Relaxed structures from a DFT study of a Si vacancy near the interface of Si2N2O on Si(001)

They can include metastable forms and reference structures, such as a clean host or a free molecule. Learned potentials proposed many of the starting structures, and made any amorphous part.

A periodic cell (H16N100O50Si321, charge -2), relaxed in HSE06:
487
Lattice="11.5491 11.5491 0 -11.5491 11.5491 0 -0.0578 0.2343 28.0609" pbc="T T T"
O -4.217 7.487 0.088
O 7.332 7.488 0.078
N -0.217 11.774 0.166
N 11.329 11.768 0.154
N -8.039 14.867 0.369
N 3.51 14.87 0.37
Si -2.039 3.908 0.736
Si -5.003 11.501 0.681
Si 6.545 11.5 0.673
Si -2.04 15.457 0.737
Si -5.674 7.632 0.861
Si 5.879 7.628 0.859
Si 1.369 7.754 0.911
Si -10.168 11.875 0.888
Si 1.387 11.876 0.894
Si -6.445 15.236 0.949
Si 1.363 19.305 0.912
Si -1.067 7.8 1.02
Si -1.84 11.648 0.984
Si 9.705 11.647 0.974
Si 5.104 15.237 0.95
Si -1.073 19.348 1.02
Si 2.085 4.011 1.144
Si 2.085 15.561 1.147
Si -9.648 9.801 2.042
Si 1.903 9.8 2.044
Si -1.913 5.862 2.107
Si -5.58 9.647 2.102
Si 5.963 9.647 2.093
Si -5.721 13.356 2.138
Si 5.829 13.359 2.137
Si -1.918 17.409 2.109
Si 5.597 5.707 2.203
Si 5.594 17.261 2.202
Si -2.009 2.055 2.258
Si -1.781 9.679 2.264
Si -2.006 13.605 2.265
Si -1.787 21.229 2.258
Si 1.681 2.075 2.416
Si 1.933 5.971 2.373
Si 1.686 13.625 2.42
Si 1.931 17.522 2.373
Si -7.642 9.758 3.385
Si 3.906 9.757 3.386
Si -3.892 5.816 3.469
Si -7.735 13.462 3.501
Si 3.818 13.462 3.505
Si -3.893 17.351 3.475
Si -0.057 5.774 3.618
Si -3.752 9.616 3.581
Si 7.788 9.617 3.571
Si 0.105 9.745 3.629
Si -3.902 13.532 3.615
Si 7.647 13.545 3.614
Si -0.061 17.318 3.615
Si 0.1 21.295 3.622
Si 3.837 5.927 3.705
Si 3.834 17.477 3.704
Si -0.176 2.039 3.752
Si -0.171 13.583 3.758
Si -3.848 3.947 4.927
Si -3.84 7.707 4.938
Si 0.005 7.765 4.936
Si -7.668 7.898 4.927
Si 3.877 7.897 4.929
Si -7.705 11.589 4.901
Si -3.822 11.573 4.937
Si 3.841 11.589 4.903
Si 7.709 11.578 4.921
Si -7.699 15.426 4.887
Si 3.851 15.429 4.888
Si -3.848 15.471 4.933
Si -3.858 19.254 4.924
Si -0.003 19.312 4.925
Si -0.022 0.072 5.022
Si -0.014 11.618 5.032
Si -0.052 3.943 5.065
Si -0.051 15.489 5.066
Si 1.945 3.894 6.292
Si -5.761 7.803 6.314
Si -1.915 7.755 6.331
Si 1.941 7.789 6.296
Si 5.78 7.803 6.315
Si -9.609 11.618 6.308
Si -5.771 11.605 6.271
Si 1.944 11.611 6.321
Si 5.771 11.606 6.272
Si 9.593 11.594 6.342
Si 1.945 15.436 6.292
Si -5.785 15.478 6.27
Si 5.767 15.488 6.269
Si -1.933 19.295 6.304
Si 1.938 19.333 6.282
Si -1.971 3.957 6.375
Si -1.938 11.582 6.37
Si -1.968 15.456 6.379
Si 1.956 5.827 7.635
Si -5.757 13.548 7.632
Si 5.776 13.558 7.625
Si 1.958 17.376 7.626
Si -5.783 5.846 7.659
Si 5.748 5.838 7.652
Si -1.904 5.864 7.747
Si -9.632 9.696 7.668
Si -5.757 9.722 7.683
Si -1.916 9.672 7.738
Si 1.928 9.696 7.693
Si 5.769 9.722 7.686
Si 9.591 9.674 7.692
Si -9.607 13.54 7.667
Si -1.903 13.511 7.731
Si 1.942 13.539 7.676
Si 9.598 13.545 7.676
Si -1.945 17.383 7.698
Si -0.005 2.001 9.007
Si 3.837 5.824 9.03
Si -7.697 9.714 9.03
Si -3.855 13.539 9.041
Si -7.679 13.566 9.008
Si 3.863 13.564 9.008
Si 7.675 13.553 9.025
Si 0.025 17.342 8.991
Si -3.882 17.379 9.036
Si 3.846 17.368 9.028
Si -0.004 21.237 9.028
Si -3.863 5.845 9.054
Si 0.074 5.856 9.07
Si -3.856 9.719 9.075
Si 0.039 9.682 9.099
Si 3.851 9.714 9.064
Si 7.676 9.719 9.062
Si 0.054 13.478 9.094
Si -7.691 7.758 10.345
Si 0.024 19.268 10.331
Si 0.01 3.901 10.408
Si 3.833 7.742 10.37
Si -3.839 7.775 10.394
Si -11.55 11.639 10.374
Si -7.682 11.669 10.382
Si -3.824 11.653 10.444
Si 3.842 11.689 10.402
Si 7.674 11.665 10.418
Si -3.875 15.447 10.425
Si 0.01 15.438 10.406
Si -7.724 15.452 10.421
Si 3.825 15.451 10.423
Si 7.674 15.452 10.425
Si -3.886 19.31 10.364
Si 0.171 7.772 10.477
Si 0.151 11.569 10.527
Si -1.922 19.276 11.637
Si -5.787 7.732 11.717
Si -1.852 7.757 11.672
Si 5.743 7.759 11.706
Si 9.623 11.646 11.731
Si -9.618 11.71 11.728
Si 1.939 19.307 11.696
Si -1.924 3.898 11.773
Si 1.902 3.897 11.82
Si -1.853 11.625 11.765
Si 5.741 11.645 11.772
Si -5.781 11.674 11.783
Si -5.811 15.442 11.797
Si -1.923 15.432 11.77
Si 1.898 15.442 11.819
Si 5.74 15.421 11.798
Si 2.101 7.928 11.945
Si 2.102 11.52 11.992
Si -9.649 9.739 12.955
Si -5.787 9.678 13.003
Si -1.716 9.657 13.024
Si 5.389 9.678 12.996
Si -2.01 21.196 12.955
Si -1.946 5.869 13.068
Si 1.948 5.875 13.096
Si -5.824 17.387 13.106
Si -1.975 17.405 13.056
Si 1.924 17.418 13.111
Si 5.756 17.364 13.112
Si -1.866 13.521 13.187
Si 1.904 13.54 13.249
Si 5.699 13.54 13.249
Si 9.649 13.527 13.178
Si -9.658 13.544 13.262
Si -5.82 13.565 13.253
Si 2.859 9.749 13.713
Si 7.479 9.551 14.127
Si -3.773 9.546 14.2
Si -7.757 9.699 14.327
Si 0.35 9.848 14.28
Si -0.043 21.367 14.261
Si -0.025 6.017 14.389
Si -3.89 17.334 14.445
Si -0.058 17.538 14.385
Si -3.862 5.784 14.458
Si 3.832 5.828 14.518
Si -3.806 13.489 14.516
Si 7.713 13.481 14.514
Si 3.853 17.355 14.5
Si -0.039 2.042 14.684
Si -7.758 13.539 14.703
Si 3.759 13.528 14.709
Si -0.012 13.567 14.698
Si 3.592 7.944 15.496
Si 3.582 11.316 15.637
Si 7.585 11.347 15.556
Si -3.904 11.368 15.587
Si -3.957 7.757 15.721
Si 7.516 7.775 15.675
Si -0.03 8.043 15.664
Si 3.757 19.357 15.709
Si -0.062 19.548 15.658
Si -0.001 4.202 15.837
Si -0.002 15.728 15.838
Si -3.741 3.89 15.882
Si -7.77 11.44 15.897
Si -0.135 11.459 15.94
Si -3.742 15.448 15.88
Si -0.143 23.034 15.923
Si 3.803 4.014 16.068
Si 3.796 15.555 16.067
Si 5.674 10.693 16.742
Si -2.007 8.239 16.892
Si 5.5 8.187 16.909
Si -5.722 10.688 16.878
Si -2.068 19.773 16.864
Si -5.913 8.175 17.042
Si 1.836 7.853 17.06
Si 9.311 11.107 17.122
Si 1.824 19.416 17.066
Si -9.747 11.098 17.243
Si -2.201 11.129 17.154
Si 1.794 11.104 17.235
Si -5.669 15.214 17.2
Si 5.876 15.226 17.198
Si -1.827 4.432 17.295
Si 1.795 4.642 17.316
Si -1.828 15.979 17.292
Si 1.794 16.191 17.31
N 1.675 6.289 18.029
N 1.899 9.445 17.977
N -2.47 9.599 18.042
N 9.06 9.586 18.022
O 9.259 12.545 17.963
O -2.278 12.563 18.002
N 1.676 17.853 18.015
N 1.888 20.993 17.972
N 6.05 13.74 18.226
H -1.509 3.368 18.27
O 5.229 7.246 18.3
N -5.475 13.745 18.251
H -1.514 14.921 18.275
Si -1.793 6.597 18.439
O -6.235 7.257 18.412
Si -1.808 18.141 18.424
O 1.484 3.493 18.474
O 1.496 15.054 18.481
Si 6.096 12.028 18.638
N -9.626 12.2 18.596
N 1.929 12.205 18.597
N -5.275 16.244 18.596
N 6.286 16.231 18.61
Si -5.404 12.048 18.709
N -3.299 7.164 19.083
N -3.313 18.7 19.071
Si 5.442 5.996 19.342
Si 1.715 2.201 19.404
Si 8.268 8.846 19.442
Si 8.813 12.991 19.441
Si 1.719 13.751 19.405
Si 5.488 17.519 19.404
Si -3.258 8.858 19.461
Si -2.722 13.017 19.476
Si -4.932 14.826 19.488
Si 6.609 14.792 19.475
N -0.547 7.047 19.631
N -6.7 11.216 19.594
N 4.831 11.202 19.566
N -0.545 18.603 19.605
Si 1.094 6.55 19.664
Si 1.648 9.45 19.669
Si -8.243 11.889 19.694
Si 3.295 11.885 19.693
Si 1.098 18.105 19.66
Si 1.648 21.002 19.675
N 7.453 12.012 19.814
H -3.646 6.683 19.905
O -4.74 9.395 19.93
O 6.788 9.38 19.912
N -4.07 12.035 19.87
N 8.212 14.547 19.93
H -3.667 18.215 19.887
N 4.069 5.135 19.962
O 0.076 9.655 20.039
N -8.194 13.595 19.957
N 3.352 13.592 19.973
N -3.332 14.575 19.958
N 4.093 16.68 19.985
O 0.075 21.206 20.033
N 2.086 7.902 20.333
N 2.094 19.456 20.328
O -1.455 12.731 20.445
O 10.089 12.714 20.408
N -9.026 10.622 20.601
N 2.517 10.62 20.608
Si -7.455 14.973 20.631
Si 4.098 14.961 20.647
Si -0.713 8.398 20.708
Si -6.045 10.019 20.738
Si 5.484 10.018 20.716
Si -0.724 19.947 20.691
N 1.31 5.313 20.78
O -5.304 6.473 20.817
O 6.201 6.501 20.758
O -5.865 14.686 20.826
O 5.688 14.661 20.823
N 1.323 16.87 20.774
N 0.787 2.483 20.92
N -2.33 8.802 20.93
N 0.787 14.046 20.925
N -2.34 20.346 20.906
Si 2.971 5.476 21.217
Si 2.982 17.025 21.225
N -6.832 8.599 21.428
N 4.701 8.605 21.421
Si 7.463 11.879 21.538
Si -0.731 2.058 21.553
Si -4.069 11.889 21.581
Si -0.722 13.626 21.581
Si 8.409 14.8 21.636
Si -3.137 14.813 21.668
O -1.531 3.484 21.751
Si 1.321 3.896 21.771
Si 3.054 8.132 21.79
O -1.528 15.049 21.782
Si 1.325 15.454 21.773
Si 3.065 19.681 21.788
N 3.038 3.881 21.855
N 3.041 15.433 21.865
N -5.536 11.14 21.984
N 5.996 11.142 21.96
H -3.875 4.425 22.089
Si -5.655 7.452 22.091
Si 5.877 7.451 22.061
H -3.881 15.981 22.12
O -0.054 8.172 22.182
O -0.066 19.715 22.164
Si -9.138 10.772 22.274
Si 2.406 10.771 22.279
N -2.857 10.981 22.34
N 8.673 10.972 22.311
Si 8.66 9.288 22.446
N 8.013 13.308 22.443
N 3.053 6.58 22.495
Si -2.876 9.296 22.468
N -3.526 13.32 22.48
N 3.059 18.133 22.499
N -4.39 8.47 22.733
N 7.153 8.454 22.709
O -10.481 11.434 22.822
O 1.066 11.434 22.837
O -7.948 11.698 22.763
O 3.595 11.702 22.766
N -8.99 9.246 22.973
N 2.557 9.246 22.98
N -0.822 1.412 23.177
Si -6.422 11.868 23.225
Si 5.124 11.869 23.214
N -0.81 12.976 23.203
N 0.783 4.253 23.429
N 5.374 6.381 23.441
Si -2.424 12.272 23.398
Si 9.109 12.262 23.369
N -6.398 13.578 23.382
N 5.149 13.58 23.378
H -5.527 14.088 23.375
H 6.019 14.09 23.363
N 0.79 15.812 23.43
N -6.176 6.392 23.462
H -4.772 8.804 23.617
H 6.784 8.761 23.608
Si -0.47 8.068 23.741
Si -0.476 19.617 23.727
Si 0.79 1.093 23.863
O -3.613 6.048 23.866
N -1.828 9.13 23.907
Si 0.799 12.644 23.879
O -3.611 17.597 23.86
N -1.837 20.679 23.886
Si 3.765 5.972 23.967
N -1.034 6.495 23.955
N -9.37 13.681 23.951
N 2.182 13.687 23.957
Si 3.765 17.527 23.976
N -1.036 18.044 23.952
Si -7.697 14.153 24.29
Si 3.854 14.156 24.291
N 3.479 4.316 24.426
Si -0.247 5.094 24.422
N 3.483 15.87 24.432
Si -0.246 16.646 24.423
Si -5.032 5.985 24.614
Si 2.171 9.346 24.636
Si -5.034 17.532 24.599
Si 2.167 20.896 24.629
Si 1.874 3.686 24.666
Si 1.877 15.243 24.67
Si -2.357 5.936 24.833
N 0.859 8.202 24.843
N -6.13 11.363 24.824
N 5.421 11.365 24.814
Si -2.358 17.485 24.83
N 0.854 19.753 24.831
H -9.816 10.68 24.926
H 1.737 10.677 24.94
N -3.023 11.584 24.907
N 8.52 11.585 24.886
N -1.686 4.353 25.03
N -1.685 15.904 25.031
H -6.34 10.426 25.138
H 5.213 10.427 25.126
Si -2.344 10.048 25.272
Si 9.197 10.048 25.252
O -5.006 16.054 25.263
O 6.543 16.053 25.267
N 3.199 6.791 25.388
O -11.005 12.268 25.424
O 0.554 12.269 25.441
N 3.193 18.347 25.392
O 6.424 7.154 25.736
O -8.127 9.303 25.734
O 3.429 9.297 25.737
O -5.121 7.153 25.752
N 0.684 5.508 25.859
Si 1.505 6.973 25.862
N 0.682 17.062 25.86
Si 1.498 18.529 25.861
N -7.428 13.628 25.96
N 4.121 13.63 25.96
O -3.46 9.202 26.111
O 8.082 9.202 26.094
Si -6.125 12.542 26.067
Si 5.423 12.541 26.059
N -4.68 13.521 26.144
N 6.868 13.52 26.137
O -2.657 6.685 26.243
O -2.661 18.237 26.237
N 1.638 3.234 26.336
O -1.138 10.498 26.276
N -1.754 13.296 26.336
N 9.792 13.292 26.327
N 1.639 14.789 26.339
O -1.148 22.045 26.259
Si -3.289 12.541 26.375
Si 8.257 12.537 26.36
Si -1.788 3.435 26.459
Si -0.573 12.031 26.542
Si 10.97 12.027 26.529
Si -1.787 14.988 26.461
Si -3.858 7.722 26.597
Si 3.534 7.941 26.641
Si -4.667 15.184 26.616
Si 6.882 15.18 26.617
Si -3.865 19.273 26.585
Si 3.528 19.498 26.643
Si -8.605 13.979 27.146
Si 2.945 13.981 27.147
Si 0.805 4.411 27.257
Si 0.805 15.964 27.26
N -3.172 3.882 27.385
N 1.977 7.654 27.385
N -3.172 15.434 27.385
N 1.968 19.213 27.383
O -6.094 11.691 27.466
O 5.453 11.69 27.459
O -5.755 15.769 27.613
O 5.796 15.767 27.615
N -0.755 3.985 27.701
O -6.861 8.018 27.733
O 4.693 8.006 27.731
H -1.536 8.161 27.67
N -0.755 15.541 27.704
H -1.539 19.706 27.668
O -9.145 12.561 27.788
O 2.406 12.564 27.791
N -3.404 11.848 28.01
N 8.143 11.845 27.998
